DFT results

Calculations on V4W (R-3m, #166) with WC yield a density of states within about 0.2 eV of the Fermi level of 1.441 states/eV per atom.
With r²SCAN, we obtain for ScCu2Sn3 (P6/mmm, #191) a density of states within about 0.2 eV of the Fermi level of 0.619 states/eV per atom.
With HSE06, we obtain for BaSrAg4Ge2Si2 (Amm2, #38) a density of states within about 0.2 eV of the Fermi level of 0.278 states/eV per atom.
With r²SCAN, we obtain for La2RhCuC (P4/mmm, #123) (at the lattice parameters of La2RhAuC) a density of states within about 0.2 eV of the Fermi level of 0.413 states/eV per atom, a Drude plasma energy (mean over directions) of 3.847 eV, a Drude plasma energy (in the basal plane) of 3.641 eV, a Drude plasma energy (along c) of 4.229 eV, a resistivity times mean free path, ρλ (mean over directions) of 19.49 10⁻¹⁶ Ω m² and a resistivity times mean free path, ρλ (in the basal plane) of 21.08 10⁻¹⁶ Ω m².
Calculations on Cu2AuZn3 (P4/mmm, #123) with rSCAN yield a density of states within about 0.2 eV of the Fermi level of 0.241 states/eV per atom.
With WC, we obtain for B2 VRu (Pm-3m, #221) a density of states within about 0.2 eV of the Fermi level of 1.589 states/eV per atom and a mean Fermi velocity of 3.069 10⁵ m/s.
With GGA-PBEsol, we obtain for Sr2Cu2Ag (Immm, #71) a density of states within about 0.2 eV of the Fermi level of 0.552 states/eV per atom, a shear modulus (Hill average) of 15.77 GPa, a Young's modulus (Hill average) of 42.42 GPa, a Drude plasma energy (mean over directions) of 3.854 eV, a resistivity times mean free path, ρλ (mean over directions) of 17.96 10⁻¹⁶ Ω m² and a Poisson's ratio (Hill average) of 0.345.
With LDA, we obtain for Hf4ZnC2S (P-6m2) (on the lattice of Hf4ZnN2S) a density of states within about 0.2 eV of the Fermi level of 0.523 states/eV per atom.
With OFR2, we obtain for fluorite-type CoSi2 (Fm-3m) a density of states within about 0.2 eV of the Fermi level of 0.341 states/eV per atom and a mean Fermi velocity of 7.508 10⁵ m/s.
Calculations on AgCuAl2 (I4/mmm) (on the lattice of AgCuZn2) with GGA-PBEsol yield a density of states within about 0.2 eV of the Fermi level of 0.368 states/eV per atom, a mean Fermi velocity of 8.437 10⁵ m/s, a Drude plasma energy (mean over directions) of 7.952 eV, a Drude plasma energy (in the basal plane) of 7.794 eV, a Drude plasma energy (along c) of 8.258 eV and a resistivity times mean free path, ρλ (mean over directions) of 8.057 10⁻¹⁶ Ω m².
With HISS, we obtain for Ti5Ta (P-62m, #189) (remark: doubtful: differences from other cells or methods may come from unequal k-meshes, smearings or other settings) a density of states within about 0.2 eV of the Fermi level of 0.884 states/eV per atom.
Calculations on ZnGa3 (P-6m2, #187) (at the lattice parameters of ZnAl3) with SCAN yield a density of states within about 0.2 eV of the Fermi level of 0.312 states/eV per atom and a mean Fermi velocity of 13.27 10⁵ m/s.
Calculations on Ti4CN (I-4m2, #119) with HSE06 yield a density of states within about 0.2 eV of the Fermi level of 0.353 states/eV per atom.
Calculations on Ti4CoPd (Cmmm, #65) with GGA-PBEsol yield a density of states within about 0.2 eV of the Fermi level of 0.772 states/eV per atom, a shear modulus (Hill average) of 65.53 GPa, a Young's modulus (Hill average) of 172.8 GPa, a Poisson's ratio (Hill average) of 0.319, a longitudinal speed of sound in a polycrystal of 6.053 km/s and a transverse speed of sound in a polycrystal of 3.122 km/s.
With r2SCAN+SOC, we obtain for YZrBi (I4/mmm, #139) a density of states within about 0.2 eV of the Fermi level of 0.972 states/eV per atom.
With HLE17, we obtain for Y2Ir2Cu (Immm, #71) (uniaxially strained by -4.5% along [010]) a density of states within about 0.2 eV of the Fermi level of 0.592 states/eV per atom.